Computed values

At the HSE06-D3(BJ)//r²SCAN+rVV10 level, the reaction Cl* + H* → HCl(g) (recombinative desorption) with one atom from each of two neighbouring top atoms that aren't dimerised (GeH-Cl and GeH-H) on Si(001)-(2×1) with all other surface sites capped by H (surface cell area 2.36 nm²) (remark: r2SCAN+rVV10 missed its lab check on barriers; a higher saddle may lie on the way; a lower path may exist; the surface rearranged as it relaxed) shows a reaction barrier of 1.76 eV and a reverse activation energy from the adsorbed products of 1.47 eV.
According to PBE0-D3(BJ)//ωB97X-D3(BJ), the gas-phase dissociative electron attachment e⁻ + AlMe(SH) → Al(SH)⁻ + CH3 (remark: not checked against measurements) has an Eth (thermochemical, 0 K) of 1.38 eV.
According to r²SCAN+rVV10//rev-vdW-DF2, the reaction CH3C* → CH2C* + H* on Al/Rh-terminated RhAl(110) (remark: the same calculation in rev-vdW-DF2 missed its lab check) has a transition-state energy relative to the adsorbed reactant of 0.61 eV.
According to transition-state theory on ωB97M-V//r²SCAN+rVV10, hexafluoroacetylacetone (enol) adsorbed on amorphous Al2O3 film surface with an areal OH density of 7.2/nm² (at a gas pressure of 10 Pa, in a 1.11 nm² simulation cell) (remark: not checked against measurements; one patch of a glass that a learned potential made; the slab has a lower form) has a log10 θeq of the intact molecule at 250 °C, neglecting reactions of -3.1.
At the r²SCAN ΔSCF on r²SCAN+rVV10 geometries level, a Zr atom (bonded to 4 Br, and to 2 O of the surface) of intact adsorbed ZrBr4 on α-cristobalite SiO2(101) with 4.9 single silanols per nm² (coverage 0.61 per nm²) (remark: not checked against measurements; less sure for a transition metal in a compound) shows a Zr 3d5/2 binding energy shift relative to Zr bonded to 4 Br in gas-phase ZrBr4 of -0.51 eV, a Zr 3d5/2 binding-energy shift excluding final-state relaxation, relative to Zr coordinated to 4 Br in gaseous ZrBr4 of 0.18 eV and a final-state contribution to the Zr 3d5/2 core-level shift relative to Zr bonded to 4 Br in gas-phase ZrBr4 of -0.69 eV.
According to LDA, wurtzite GaN with 37.5% Sc on the cation sublattice (zero stress, single Ga30Sc18N48 SQS, homogeneous polarization switching via the nonpolar h-BN-like phase) has a half of the polarisation reversal 2P_s along the c-axis of 116.1 μC/cm2.
At the rev-vdW-DF2//r²SCAN+rVV10 level, the SiH2Cl2/GaAs(110) adsorption system with a bare substrate (molecular adsorption, coverage 0.74 nm⁻²) (remark: the same calculation in r2SCAN+rVV10 missed its lab check; at best metastable, as a reacted form is lower in r2SCAN+rVV10) shows an adsorbate binding energy Eb (more negative = stronger binding) of -0.43 eV.
According to r²SCAN on r²SCAN+rVV10 geometries, a surface Ru atom (bonded to 9 Ru, and to Cl and Mo of the adsorbate; 0.1 Å above the adsorbate-free surface's top heavy atom) beside the adsorbed product of the step MoO2Cl2 → MoOCl2* + O* on clean Ru(0001) surface (θ = 0.99 nm⁻²) (remark: the product may have lower forms) has a Bader charge on Ru in the ground state of 0.00 e and a Bader charge on core-ionised Ru, counting the hole's positive charge of -0.27 e.
At the harmonic transition-state theory on rev-vdW-DF2 level, CH3CH2OH* + N(CH3)2* → HN(CH3)2* + CH3CH2O* on Mo(110) (remark: this method missed its lab check on barriers) shows a log10 k_fwd (s⁻¹ per site, unit coverages) at 200 °C of 7.9, a log10 k_fwd (s⁻¹ per site, unit coverages) at 300 °C of 8.7, a log10 k_fwd (s⁻¹ per site, unit coverages) at 400 °C of 9.3 and a log₁₀(k_−1/s⁻¹), reverse step, per site with θ = 1 for each reacting adsorbate, T = 300 °C of 1.8.
At the RPBE level, Fe at the Ti position in delta-TiN (remark: not checked against measurements) shows an Ω_rel of -0.2 Å3, a solute local moment of 3.0 μB, a ΔM_tot (defective minus pristine cell) of 3.3 μB, a rate of change of formation energy with (001) in-plane biaxial tensile strain of 5 meV/% and a dE_f/dε (uniaxial stress ∥ [100], tensile ε > 0) of 2 meV/%.
According to ωB97M-V//ωB97X-D3(BJ), the gas-phase silylation reaction AlH(CH3)2 + SiHCl3 → Al(SiCl3)(CH3)2 + H2 (remark: not checked against measurements) has a Δ‡H at 298 K (singlet PES, referenced to separated reactants) of 97.6 kJ mol⁻¹.
At the rev-vdW-DF2//r²SCAN+rVV10 level, bis(cyclopentadienyl)dimethylhafnium adsorbed on Cu2O(100) slab with 5.6 bridge-bonded OH per nm² (native Cu oxide model) (1.43 nm² surface unit cell) (remark: not checked against measurements) shows a molecular ΔE_ads (negative for binding) of -0.75 eV.